Crystal	Space group	Theory	Second-order elastic constant C44 [GPa]	Hill-averaged Poisson ratio
CdSb2S4	R-3m	PET-MAD-S 1.6+D3(BJ) (machine-learned potential)	21.30	0.299